First-principles data

Q: What does RPBE ΔSCF on r2SCAN+rVV10 geometries give for a surface Mo atom (bonded to H and 10 Mo, and to Cl of the adsorbate; level with the adsorbate-free surface's top heavy atom) beside reacted HfCp2Cl2 (split into C10H9ClHf (on Mo), H (on Mo) and Cl (on Mo)) on bare Mo(110) (coverage 0.89 per nm²) (remark: its lab check passed, but had no case like this; other products may be lower)?
A: The Mo 3d5/2 core-level binding energy relative to E_F (calibrated against one experimental peak) is 227.72 eV and the Mo 3d5/2 core-level shift with respect to the substrate line is -0.18 eV.